DFT results

With DFT-PBE, we obtain for CuZnSSe [P3m1] (+1% biaxial strain in the (10-10) plane) a mean atomic volume of 20.8 Å³/atom. Calculations on spinel Li2MoO4 with DFT-PBEsol yield a Poisson's ratio (Hill) of 0.273, a longitudinal acoustic velocity (polycrystalline average) of 5.617 km s⁻¹, a transverse sound velocity v_t of the polycrystalline aggregate of 3.139 km s⁻¹ and a θ_D from elastic constants of 474.0 K. With rSCAN, we obtain for Sr2MgGe2O7 [P-421m] (+1% uniaxial strain along [001], other dimensions held) an electron effective mass m* of 0.42 mₑ. With MACE-MPA-0 (machine-learned potential), we obtain for HfMn4Al8 [I4/mmm, No. 139] an elastic constant C44 of 66.12 GPa.